Simulation summary

r2SCAN+rVV10 gives BaPdP$_{2}$ (space group Amm2, no. 38) an interband ε2 (0.5 eV) of 23, an interband ε2 (0.75 eV) of 10, an interband ε2 (1 eV) of 4.1, an interband ε2 (1.25 eV) of 2.6, an interband ε2 (1.5 eV) of 3.4 and an interband ε2 (2 eV) of 7.6.